Calculated properties

- gaseous GaMeF, name: fluoro(methyl)gallium: r2SCAN-D4//ωB97X-D3(BJ) (remark: not checked against measurements) vertical ionisation energy (VIE) 8.46 eV, adiabatic IE 7.40 eV, VEA 1.16 eV, electron affinity E(optimized neutral) − E(optimized anion) 1.52 eV, negative-ion vertical detachment energy 1.73 eV
- gaseous Ni(PMe3), name: (trimethylphosphine)nickel: r2SCAN-D4//ωB97X-D3(BJ) (remark: not checked against measurements; the double hybrid and the other functionals disagree; a ground state's spin is unsure) vertical ionisation energy (VIE) 5.92 eV, adiabatic IE 5.87 eV, adiabatic electron affinity EA_ad (anion fragments into a weakly bound complex) -0.28 eV
- gaseous GeBr2, name: dibromogermylene: CCSD(T)//ωB97X-D3(BJ) vertical ionisation energy (VIE) 9.93 eV
- gaseous Ir(C2H4)(CO), name: carbonyl(ethylene)iridium: PBE0-D3(BJ)//ωB97X-D3(BJ) (remark: not checked against measurements) vertical ionisation energy (VIE) 7.93 eV, adiabatic IE 7.65 eV, VEA 1.03 eV, electron affinity E(optimized neutral) − E(optimized anion) 1.66 eV, negative-ion vertical detachment energy 1.87 eV